- Ba₂Au₂SnAs (barium gold tin arsenide) [P6̄m2]: r2SCAN volume dependence of the magnetic moment, ∂ln m/∂ln V -2.45, K 49.4 GPa
- Sc3Zr2Al [Cmmm]: r2SCAN volume dependence of the magnetic moment, ∂ln m/∂ln V 1.06, K 74.1 GPa
- Cr₂Mn₂₁C₆ (chromium manganese carbide) [P1]: r2SCAN volume dependence of the magnetic moment, ∂ln m/∂ln V 1.89, K 124 GPa
- intermetallic Rh₃IrPt₁₂ [P4/mmm]: r2SCAN volume dependence of the magnetic moment, ∂ln m/∂ln V 21.2, K 262 GPa
- CoRhGe₂ (cobalt rhodium germanide) [Pmc2₁]: r2SCAN volume dependence of the magnetic moment, ∂ln m/∂ln V 2.43, K 154 GPa
- Ba₃MnRu₂O₉ (barium manganese ruthenium oxide) [P3̄m1]: r²SCAN+U volume dependence of the magnetic moment, ∂ln m/∂ln V 0.42, K 144 GPa
- La8IrPd2 [C2/m]: r2SCAN volume dependence of the magnetic moment, ∂ln m/∂ln V 1.59, K 29.4 GPa
- TbFe₂B₂ (terbium iron boride) [I4/mmm]: r2SCAN (remark: 4f moments left out) volume dependence of the magnetic moment, ∂ln m/∂ln V 0.15, K 135 GPa
- AgCuOS [P2₁/m]: r2SCAN volume dependence of the magnetic moment, ∂ln m/∂ln V 0.82, K 72.7 GPa
- Y4Co2InGe4 [C2/m]: r2SCAN volume dependence of the magnetic moment, ∂ln m/∂ln V 1.50, K 91.9 GPa
- intermetallic MnFeCo₂ [P4/mmm]: r2SCAN volume dependence of the magnetic moment, ∂ln m/∂ln V 0.58, K 187 GPa
- intermetallic Ti₂PdAl₃ [P6₃/mmc]: r2SCAN volume dependence of the magnetic moment, ∂ln m/∂ln V 1.44, K 131 GPa
- intermetallic HfTi₄Ir [C2/m]: r2SCAN volume dependence of the magnetic moment, ∂ln m/∂ln V 2.55, K 141 GPa
- ordered Mn₅Ge₁.₅Si₁.₅ [P6̄2m]: r2SCAN volume dependence of the magnetic moment, ∂ln m/∂ln V 0.81, K 127 GPa
- intermetallic FeIrPd [P4/nmm]: r2SCAN volume dependence of the magnetic moment, ∂ln m/∂ln V 0.59, K 219 GPa
- Hf₆In₂N (hafnium indium nitride) [P3̄m1]: r2SCAN volume dependence of the magnetic moment, ∂ln m/∂ln V 0.21, K 128 GPa
- V₆NiSi (vanadium nickel silicide) [Pm3̄]: r2SCAN volume dependence of the magnetic moment, ∂ln m/∂ln V 1.38, K 206 GPa
- intermetallic Nb₅VRu₄ [C2/m]: r2SCAN volume dependence of the magnetic moment, ∂ln m/∂ln V 3.87, K 227 GPa
- Ti₂NiRh₂CuAl₂ [P4̄m2]: r2SCAN volume dependence of the magnetic moment, ∂ln m/∂ln V 0.80, K 185 GPa
- intermetallic Co₃Ni [R3̄m]: r2SCAN volume dependence of the magnetic moment, ∂ln m/∂ln V 0.46, K 220 GPa
- NiGaCrO₄ (nickel gallium chromium oxide) [P4₁22]: r²SCAN+U volume dependence of the magnetic moment, ∂ln m/∂ln V 0.13, K 215 GPa
- MgFeV(P2O7)2 [P1]: r²SCAN+U volume dependence of the magnetic moment, ∂ln m/∂ln V 0.05, K 65.4 GPa
- intermetallic Ni₂PtIn [P4/mmm]: r2SCAN volume dependence of the magnetic moment, ∂ln m/∂ln V 1.67, K 184 GPa
- La2MnAgAs2O2 [P-4m2]: r2SCAN volume dependence of the magnetic moment, ∂ln m/∂ln V 0.34, K 71.7 GPa